DFT (r2SCAN) predicts that Zn on B's site in BN in F-43m (charge -1, atom: N with 3 B at 1.50 Å and 1 Zn at 1.82 Å, 1.8 Å from the defect) has a ground-state q_Bader(N) of -2.16 e and a change in N Bader charge relative to the perfect crystal of 0.07 e.
PBEsol on rescaled r2SCAN geometries gives a freestanding 1.16-nm-thick (100)-oriented thin film of TaP in I41md, #109 (7-layer slab) (remark: this method missed its lab check on elements' work functions) a work function Φ of 4.77 eV.
ωB97M-V/SMD//B3LYP-D4 gives the wet-etch step in which aqueous F⁻ together with NH4⁺ breaks the Si-O bond of Si(OSiH3)2F-OSiH3 (cluster model for SiO2) (associative route in 1 M pre-associated etchant with 3 extra explicit solvent waters, an alternative to the lowest-lying route located) (remark: this method missed its lab check) a Gibbs energy of activation at 25 °C taken as the largest increase from the reactants or any preceding minimum of 72.1 kJ mol⁻¹.
scalar-relativistic r2SCAN predicts that an isolated pair of neutral Zn and Tc atoms (lowest electronic state found, the interaction energy over the bare nuclei's repulsion) (remark: not checked against measurements) has a φ(r = 0.3 Å) of 0.132, a φ(r = 0.35 Å) of 0.104, a φ(r = 0.4 Å) of 0.0822, a φ(r = 0.45 Å) of 0.0662, a φ(r = 0.5 Å) of 0.0541 and a φ(r = 0.6 Å) of 0.0343.